DFT results

When a surface Ru atom (bonded to 2 H and 9 Ru, and to O of the adsorbate; level with the adsorbate-free surface's top heavy atom) beside intact adsorbed SO2 on (0001) surface of ruthenium with every fcc hollow occupied by one hydrogen atom (coverage 0.99 per nm²) is calculated with r²SCAN on r²SCAN+rVV10 geometries (remark: a bond of the surface opens), the net Bader charge of the ruthenium atom in the ground state is 0.28 e and the Bader charge of Ru with the core hole (hole charge included) is -0.04 e.
We ran r2SCAN on interstitial Ru in amorphous GeSe (charge 0, mean over cells) (remark: a learned potential made the glass; a saddle is unconfirmed) and found that its QTAIM charge of Ru at the transition state of migration is -0.11 e, its total magnetization at the diffusion saddle point is 0.0 μB, its Ru nearest-neighbor distance at the top of the migration barrier is 2.29 Å and its elastic strain energy of the glass network at the migration transition state is 2.77 eV.